{"compound": "bilayer of BiTeBr (Br-Bi-Te from the bottom) on BiTeBr (Te-Bi-Br from the bottom) sliding from AbC AcB to AbC BaC stacking", "system": "sites lettered from the bottom, anions in capitals", "method": "rev-vdW-DF2", "remark": "not checked against measurements", "a (fixed at the monolayer value) [Å]": 4.279, "change in the electrostatic potential step (top vacuum minus bottom vacuum) [mV]": 18.1, "2D ferroelectric polarization (half the magnitude of the out-of-plane dipole change per area on switching) [pC/m]": 0.080, "C11 component of the monolayer's 2D stiffness tensor [N/m]": 29.4, "C12 component of the monolayer's 2D stiffness tensor [N/m]": 7.7}